Calculated properties

HSE06 predicts that CuAgBiF8 (Cm, no. 8) (-2.25% uniaxial strain along [100], other dimensions held) (remark: doubtful: the k-points may have missed a band edge, or a crossing of bands) has a calculated E_gap of 1.5 eV.
PBEsol+DMFT gives V2PdAuS4 (P312, no. 149) a largest persistent d-electron local moment in the paramagnet of 0.271 μB, a max. d-shell μ_inst of 1.816 μB and a quasiparticle mass renormalization of 1.275.
PBEsol predicts that Ba4Cu (Fdd2) has a cell volume per atom of 50 Å3/atom.
HSE06 predicts that CaCoS2O8 (C2/m) (+1% uniaxial strain along [100]) has a first-shell O bond distance (max.) of 1.482 angstrom and a mean lateral strain ε_lat of -0.177 %.
r²SCAN predicts that Ga4Al3Sb3As4 (Imm2) has an electron effective mass m* of 0.08 m_e.
r²SCAN predicts that NbCu2Al (P4/mmm, no. 123) has a lattice parameter a of 2.852 angstrom, a lattice constant c of 6.789 angstrom, a density of 7.426 g/cm³ and a mean NN distance of 2.577 angstrom.
r2SCAN+D3(BJ) gives Al5PAs4 (R-3m, no. 166) (+1.2% uniaxial strain along [0001]) a DOS within ~0.2 eV of EF of 0.311 states/eV per atom.
PET-OMat-S (machine-learned potential) predicts that Ti6CoZn (I4/mmm, no. 139) has a cell volume per atom of 16 Å3/atom.
PBEsol predicts that Ba5AuZn4 (P4/mmm, no. 123) (+1.5% uniaxial strain along [100]) has a cell volume per atom of 32 Å3/atom.
HSE06 predicts that Pb2P2O5 (Immm, no. 71) has a DOS within ~0.2 eV of EF of 0.077 states/eV per atom.
HSE06 gives MgY2Ni9 (R3m, no. 160) (remark: doubtful: it includes the strain energy of another functional's geometry) a ΔEf of -0.3 eV atom⁻¹.
SevenNet-l3i5 (machine-learned potential) gives AgCu2BiSe4 (I-42m) a cell volume per atom of 26 Å3/atom.
LDA predicts that BaVNiP2 (I-4m2, no. 119) (+2% biaxial strain in the (001) plane) has an E_strain of 6.627 meV atom⁻¹ and a mean biaxial stress (tension positive) of 3.102 GPa.
PET-OMat-S (machine-learned potential) gives FePd6Ni2 (Fmmm, no. 69) (-1.2% biaxial strain in the (001) plane) a cell volume per atom of 14 Å3/atom.
MACE-MPA-0+D3(BJ) (machine-learned potential) predicts that Sn4TeS7 (P3m1) (+3% biaxial strain in the (0001) plane, other dimensions held) has a lowest zone-center optical phonon frequency (negative if imaginary) of 63.95 cm-1.
PBEsol gives VCuTe2 (P21/m, no. 11) (spins 90° spiral) a magnetization M of 0.0 μ_B/atom.